With r²SCAN+rVV10//rev-vdW-DF2, we obtain for the reaction TiCpCl3* → TiCpCl2* + Cl* on Si-terminated C54-TiSi2(111) precovered with 13.9 H per nm² (1.36 nm² of surface per periodic cell) (remark: the same calculation in rev-vdW-DF2 missed its lab check on clean surfaces' barriers; the surface itself rearranges; may include a further rebuilding of the surface) an E_a from the adsorbed reactant of 0.87 eV and an apparent activation barrier, referenced to the gas-phase reactant of 0.27 eV.
With RPBE//rev-vdW-DF2, we obtain for SiHCl₃(ads) → SiCl₃(ads) + H(ads) on NbSi₂(101̄2) (Si termination, Br precoverage 6.5 nm⁻²) (1.53 nm² of surface per periodic cell) (remark: the surface itself rearranges; the barrier may be too high, as the path starts above the reactants' lowest state; the layer rearranges into a higher form than its reference, and a lower one may exist; the reactant is unbound in this method, so this means little) an E_a from the adsorbed reactant of 2.37 eV.
Calculations on the transfer of one chlorine atom from CoCl₂* to the surface, leaving CoCl*, on CoSi(100) (Co/Si-terminated, 6.8 preadsorbed CH₃/nm²) (1.17 nm² of surface per periodic cell) with optB88-vdW//rev-vdW-DF2 (remark: the same calculation in rev-vdW-DF2 missed its lab check on clean surfaces' barriers; the layer rearranges into a higher form than its reference, and a lower one may exist; the barrier may be too high, as the path starts above the reactants' lowest state) yield an E_a from the adsorbed reactant of 0.73 eV and an E_a of the reverse step, with the products adsorbed apart as the reference of 0.86 eV.
With r²SCAN+rVV10//rev-vdW-DF2, we obtain for SiH₂Cl₂(ads) → SiHCl₂(ads) + H(ads) on NiSi₂(111) (Si termination, Cl precoverage 8.7 nm⁻²) (1.15 nm² of surface per periodic cell) (remark: the same calculation in rev-vdW-DF2 missed its lab check on clean surfaces' barriers; the surface itself rearranges) an E_a from the adsorbed reactant of 2.00 eV and an apparent activation barrier, referenced to the gas-phase reactant of 1.75 eV.
Calculations on the splitting of SiBr₃CH₃* into SiBr₃* and CH₃* on the silicon-terminated (021) face of ZrSi₂ (c the shortest axis, b the longest) with RPBE//rev-vdW-DF2 (remark: only an estimate, as no saddle converged; further bonds break past the saddle; the reactant is unbound in this method, so this means little) yield an E_a from the adsorbed reactant of 1.75 eV.
Calculations on the splitting of surface-bound CH₃CH(CH₃)OH into surface-bound CH₃CH(CH₂)OH and H on the ruthenium (0001) surface already carrying 1.9 cyclopentadienyl ligands per square nanometer (1.59 nm² of surface per periodic cell) with rev-vdW-DF2 (remark: this method missed its lab check on clean surfaces' barriers) yield an E_a from the adsorbed reactant of 0.69 eV.
With rev-vdW-DF2, we obtain for the reaction EtCpH* → (EtCp)* + H* on Ni/Si-terminated NiSi(111) precovered with 1.9 (EtCp) per nm² (1.54 nm² cell, EtCpH: 1-ethylcyclopentadiene) (remark: this method missed its lab check on clean surfaces' barriers) an E_a from the adsorbed reactant of 0.56 eV and an E_a of the reverse step, with the products adsorbed apart as the reference of 1.15 eV.
Calculations on the reaction ScCp3* → Sc(cyclo[CCHCHCHCH])Cp2* + H* on Al/Sc-terminated Al3Sc(111) precovered with 6.9 H per nm² (2.03 nm² of surface per periodic cell) with RPBE//rev-vdW-DF2 (remark: the surface itself rearranges; the search may have missed a lower arrangement of the layer; only an estimate, as no saddle converged) yield an E_a from the adsorbed reactant of 1.13 eV and a transition-state energy relative to that on the clean surface, both referenced to the gas phase of 0.29 eV.
Calculations on the reaction Al(dmap)Cl2* → Al(dmap)Cl* + Cl* on Al/Cu-terminated η2-CuAl(001) (axes b < c < a) (dmap: 1-dimethylamino-2-propoxide) with RPBE//rev-vdW-DF2 yield an E_a from the adsorbed reactant of 0.14 eV and an apparent activation barrier, referenced to the gas-phase reactant of -0.27 eV.
Calculations on CH₂CN* dissociation to CHCN* + H* on the HfN(100) surface exposing both Hf and N with rev-vdW-DF2 (remark: this method missed its lab check) yield an E_a from the adsorbed reactant of 1.27 eV.
With RPBE//rev-vdW-DF2, we obtain for the reaction H2* → 2 H* on Si-terminated tetragonal WSi2(112) precovered with 12.1 O per nm² (1.24 nm² cell) (remark: the surface itself rearranges; the barrier may be too high, as the path starts above the reactants' lowest state; the layer rearranges into a higher form than its reference, and a lower one may exist; may include a further rebuilding of the surface) an E_a from the adsorbed reactant of 1.07 eV.
Calculations on the surface reaction HCHO_ads → CH₂_ads + O_ads on Mo(110) with 12.5 × 10¹⁴ cm⁻² of preadsorbed CO (1.12 nm² of surface per periodic cell) with r²SCAN+rVV10//rev-vdW-DF2 (remark: the same calculation in rev-vdW-DF2 missed its lab check on clean surfaces' barriers) yield an E_a from the adsorbed reactant of 0.97 eV, an E_a of the reverse step, with the products adsorbed apart as the reference of 2.63 eV and a transition-state energy relative to that on the clean surface, both referenced to the gas phase of 1.68 eV.